DFT results

| Compound | Symmetry | System | Theory | Remark | Substitutional energy [eV] |
|---|---|---|---|---|---|
| CrRuIr6 | P4/mmm | substitutional silver impurity at the ruthenium site, 1/4 substitution | r²SCAN-L | doubtful: it includes the strain energy of another functional's geometry | 1.16 |
| MgGa2SiN4 | I-42m | substitutional cadmium impurity at the gallium site, 1/10 substitution | r2SCAN | - | 3.91 |
| La2PtAl3 | R-3m | substitutional zinc impurity at the aluminum site, 1/12 substitution | PBEsol | - | 0.36 |
| InAl3PAs3 | Pmm2 | Pb substituting for In, 1 in 4 | HSE06 | - | 1.80 |
| Si11C | Pmm2 | substitutional tin impurity at the silicon site (site 5 of 7), 1/44 substitution | r2SCAN | - | 0.92 |
| NiAu7 | Fm-3m | substitutional platinum impurity at the gold site (next to 10 Au and 2 Ni), 1/28 substitution | r²SCAN-L | doubtful: it includes the strain energy of another functional's geometry | -0.01 |
| Ti4VGa3 | I4/mmm | substitutional tin impurity at the gallium site (8-fold site), 1/12 substitution | PBEsol | - | 0.39 |
| Y4Zr3O12 | P-1 | substitutional sulfur impurity at the oxygen site (site 1 of 6), 1/24 substitution | BLYP | doubtful: it includes the strain energy of another functional's geometry | 3.69 |
| CdHg2S3 | Cc | substitutional bromine impurity at the sulfur site (site 3 of 3), 1/18 substitution | r2SCAN | - | -0.02 |
| Ga2Al4AsSb5 | C2 | substitutional germanium impurity at the antimony site (site 2 of 5), 1/15 substitution | r2SCAN | - | 1.00 |
| MnCoPtZn | F-43m | Ni substituting for Co, 1 in 8 | PET-OMat-S (machine-learned potential) | - | -0.32 |
| TaPd | P4/nmm | substitutional bismuth impurity at the palladium site, 1/16 substitution | BEEF-vdW | doubtful: it includes the strain energy of another functional's geometry | 2.27 |
| RuAl6 | Cmcm | substitutional iron impurity at the ruthenium site, 1/4 substitution | HSE06 | - | 2.75 |
| Zr2Si | I4/mcm | substitutional titanium impurity at the zirconium site, 1/16 substitution | r2SCAN | - | 0.44 |
| AgCuCdGeSe4 | I-4 | substitutional nickel impurity at the silver site, 1/4 substitution | r2SCAN | - | 0.43 |
| Th3P4-type La3Se4 | - | substitutional zirconium impurity at the lanthanum site, 1/12 substitution | optB88-vdW | doubtful: it includes the strain energy of another functional's geometry | 2.33 |
| CoAuSn6 | R-3 | substitutional silver impurity at the gold site, 1/4 substitution | LDA | doubtful: it includes the strain energy of another functional's geometry | 0.52 |
| V3Cr3Mn2 | Pmmm | substitutional nickel impurity at the chromium site (next to 2 Cr and 6 V), 1/12 substitution | SOGGA | doubtful: it includes the strain energy of another functional's geometry | 0.47 |
| In2AlPSb2 | I-4m2 | substitutional germanium impurity at the aluminum site, 1/5 substitution | r2SCAN | doubtful | 1.31 |
| Ca2SnO4 | Imma | substitutional lead impurity at the tin site, 1/4 substitution | HSE06 | - | 2.63 |
| GaAl3As3Sb | Amm2 | substitutional cadmium impurity at the aluminum site (next to 2 As and 2 Sb), 1/12 substitution | r2SCAN | doubtful | 1.27 |
| TaS2 | R-3m | substitutional gallium impurity at the tantalum site, 1/8 substitution | GAM | doubtful: it includes the strain energy of another functional's geometry | 1.33 |
| Ba2Cu2SSe2 | C2/m | Pb substituting for Cu, 1 in 8 | r2SCAN | - | 1.04 |
| Sc4CuC2Sb | P-6m2 | substitutional lead impurity at the antimony site, 1/4 substitution | r²SCAN+rVV10 | doubtful: the cells may differ in a second way, such as a distortion that only some of them made, so their differences needn't come from the stated change | 0.38 |
| HfNb2C3 | P-3m1 | substitutional zirconium impurity at the niobium site, 1/8 substitution | PBEsol | - | -0.63 |
| W2As3 | C2/m | substitutional nickel impurity at the tungsten site (6-fold site), 1/12 substitution | r2SCAN | - | 0.59 |
| BeCdSe2 | I-42d | substitutional gallium impurity at the beryllium site, 1/8 substitution | r²SCAN+rVV10 | doubtful: it includes the strain energy of another functional's geometry | 1.95 |
| CuPN2 | I-42d | substitutional germanium impurity at the nitrogen site, 1/16 substitution | PBEsol+D3(BJ) | doubtful: it includes the strain energy of another functional's geometry | 4.71 |
| BaSiO3 | P212121 | Cr substituting for Si, 1 in 8 | r²SCAN+rVV10 | - | 3.27 |
| Ti2NbCo6Pt3 | Pm | substitutional nickel impurity at the platinum site (next to 8 Co, 2 Nb and 2 Ti), 1/6 substitution | r²SCAN+rVV10 | doubtful: it includes the strain energy of another functional's geometry | -0.62 |
| Ru2Al3 | I4/mmm | substitutional gold impurity at the aluminum site (next to 6 Al and 8 Ru), 1/15 substitution | SevenNet-0 (machine-learned potential) | - | 2.21 |
| Sr3Pt4Al4 | I-42m | substitutional germanium impurity at the aluminum site, 1/12 substitution | r²SCAN+SOC | doubtful: it includes the strain energy of another functional's geometry | 0.30 |